Calculated properties

formula	space group	case	functional	remark	result
MnB	Cmcm	-	PBEsol+SOC	-	density of states within about 0.2 eV of the Fermi level 0.541 states/eV per atom; largest spin moment on one atom 1.839 μB; largest orbital moment on one atom, in size 0.014 μB
SrCaAgAs	F-43m	on the lattice of SrCaAgSb	evGW0@r2SCAN	doubtful: the gap is so narrow that the bands may be crossed or inverted	calculated band gap 0.08 eV